When the gas-phase silylation Ru(CH3)Cp(CO)2 + SiH4 → Ru(SiH3)Cp(CO)2 + CH4 is calculated with PW6B95-D3(BJ)//ωB97X-D3(BJ) (remark: not checked against measurements; part of the path wasn't followed, so the barrier may be higher), the activation enthalpy at 298 K (from separated reactants, singlet path) is 149.3 kJ/mol.
We ran r2SCAN+rVV10 on the reaction Si-O + H2 → Si-H + H-O of one molecule with one Si-O bond in Si$_{32}$P$_{4}$O$_{74}$ supercell representing PSG with Si/P = 8 (post-reaction structure for a 1.63 Å scissile bond chosen as representative, where the attacked silicon had 4 O ligands and the leaving oxygen bound 2 Si at 130° to the bond) (remark: the glass is a bond-switching model) and found that its Bader charge of the attacked Si is 3.11 e, its Bader charge of the leaving O is -1.44 e, its Bader charge of the molecule's attacking H is -0.65 e and its Bader charge of the transferred H is 0.65 e.
When the Si self-interstitial (Si$_{i}$) in α-quartz SiO$_{2}$ (total magnetic moment 0 μB for q = +2 and 1 μB for q = +1, metastable configuration at q = +1) is calculated with HISS (remark: such values missed their lab check), the vertical emission energy if radiative (electron capture at charge +2) is 1.35 eV, the vertical photoionization energy (electron release from charge +1) is 4.82 eV, the vertical emission energy if radiative (hole capture at charge +1) is 4.15 eV and the vertical photoionization energy (hole release from charge +2) is 7.62 eV.
When O-deficient monoclinic HfO$_{2}$ (P21/c) with 3.12% of O sites vacant and uncompensated (lattice-matched to the (111) plane of the polar phase at -2% biaxial strain, in its own lowest-energy orientation, Hf$_{32}$O$_{62}$ supercell) is calculated with DFT (LDA) (remark: not checked against measurements; the monoclinic phase is strongly distorted), the energy relative to the polar Pca21 film is 20.1 meV per formula unit.